Compound	Symmetry	Functional	Volume [Å³ per atom]
Ni2Fe3	R-3m	DFT (PBEsol)	11.0